DFT results

| Formula | Symmetry | Case | Method | Remark | Surface energy per unit area [J m-2] |
|---|---|---|---|---|---|
| (100) rutile-type iridium oxide surface | - | 11.3 Å film | MACE-MPA-0 (machine-learned potential) | - | 1.75 |
| rock-salt LuBi | Fm-3m | (001) surface, 15.5 Å film | PET-OMAD-S (machine-learned potential) | - | 0.34 |
| (11-20) WC-type vanadium nitride surface | P-6m2, hexagonal | 6.8 Å film | PBEsol | - | 3.66 |
| (110) orthorhombic Fe2PtNi surface | Pmmm, orthorhombic | 6.3 Å film | PBEsol | - | 2.22 |
| (100) orthorhombic NbW surface | Cmmm, orthorhombic | 9.6 Å film | PBE | doubtful: it includes the strain energy of another functional's geometry | 3.34 |
| (110) chalcopyrite silver indium sulfide surface | I-42d, tetragonal | 4.2 Å film | LDA | - | 0.49 |
| WMo2Si6 | C222 | (001) surface, 6.6 Å film | PET-OMat-S+D3(BJ) (machine-learned potential) | - | 2.52 |
| (11-20) rhombohedral ordered ZnS0.5Se0.5 surface | R3m, rhombohedral | 7.8 Å film | PBE+D3(BJ) | doubtful: it includes the strain energy of another functional's geometry | 0.59 |
| (10-10) wurtzite indium nitride surface | - | 6.1 Å film | PBEsol | - | 1.27 |
| MgAg2 | Immm | (001) surface, 17.7 Å film | r2SCAN | doubtful: it includes the strain energy of another functional's geometry | 1.14 |
| karrooite (MgTi2O5) | Cmcm | (001) surface, 10.1 Å film | rigid-ion Morse (force field) | - | 1.41 |
| clausthalite (lead selenide) | - | (110) surface, 13.1 Å film | PBE | doubtful: it includes the strain energy of another functional's geometry | 0.30 |